Within PBEsol, Ga3AsSb2 in P3m1 (uniaxial [1-100] strain of +1.2%) is found to have a V/N of 26.8 Å^3/atom.
Within SevenNet-0 (machine-learned potential), L12 PtNi3 in Pm-3m (on the lattice of PtCu3) is found to have a wavenumber of the lowest-lying optical phonon at the Brillouin zone centre (negative if imaginary) of 107.3 1/cm.
Within PBE, the cobalt nickel silicide CoNiSi4 in P4/mmm (-4.5% equibiaxial strain in (001)) is found to have a wavenumber of the lowest-lying optical phonon at the Brillouin zone centre (negative if imaginary) of 200.4 1/cm.
rhombohedral FeLaO3 (-3% equibiaxial strain in (0001)) was studied in PBE, where its out-of-plane strain normal to (0001) equals 2.552 %.
Within r²SCAN, fcc Al is found to have an elastic stiffness constant C44 of 48.68 GPa. Experiment gives it a C44 of 28.21 GPa (cubic, single crystal).
Within r²SCAN, In4PO4I in C2/m (uniaxial [100] strain of +3%) is found to have a V/N of 19.1 Å^3/atom.
ZrNb4C2N3 in R3m was studied in PBEsol, where its density of states within about 0.2 eV of the Fermi energy equals 0.404 states/eV per atom.
Mo2W2STe7 in Pm (uniaxial [100] strain of +1%) was studied in LDA, where its computed VBM–CBM gap equals 0.59 eV.
hexagonal FeSe in P63/mmc (+1.5% biaxial strain in the (0001) plane, other dimensions held) was studied in PET-OMat-S (machine-learned potential), where its strain energy per atom equals 5.680 meV per atom and its average of the two in-plane principal stresses (tension taken as positive) equals 3.482 GPa.
Within PET-MAD-S 1.6 (machine-learned potential), BaSrTi2O6 in P4/mmm is found to have a wavenumber of the lowest-lying optical phonon at the Brillouin zone centre (negative if imaginary) of -154.7 1/cm.
Within PET-MAD-S 1.6 (machine-learned potential), Ga2AsCl in Pmn21 is found to have a bulk modulus B of 30 GPa.
Mo in Im-3m was studied in revPBE, where its Fermi-level density of states equals 0.608 states/eV per atom, its mean Fermi velocity ⟨v_F⟩ equals 7.875 10⁵ m/s, its arithmetic mean of the Voigt and Reuss shear moduli equals 120.0 GPa, its modulus of elasticity (Hill average) equals 312.1 GPa, its elastic stiffness constant C11 equals 460.3 GPa and its elastic stiffness constant C12 equals 160.2 GPa. When Mo (Im-3m) is measured, the shear modulus is 121 GPa (bcc), the Young's modulus is 343 GPa (bcc), the C11 is 460 GPa (single crystal, 293 K, ultrasonic) and the C12 is 172.4 GPa (bcc, single crystal, 298 K).